Simulation summary

Formula  Symmetry  Case  Theory  Remark  E_f [eV]
In4N3As  P3m1, no. 156  neutral vacancy on the In sublattice (VIn) (site 3 of 4), 32-atom cell, from the pure elements  MS-B86bl  doubtful  -0.20